Compound & Case & Method & Rh–O(ligand) distance [Å] & Length of the shortest Rh–OH₂ bond [Å] & d_max(Rh–OH2) [Å] \\
\hline
Rh(NO3)(H2O)5²⁺ (aq) & octahedral, singlet, ligand bound by 1 O; ligand, in any protonation state: nitrate & B3LYP-D4/C-PCM with no outer waters & 2.016 & 2.037 & 2.056 \\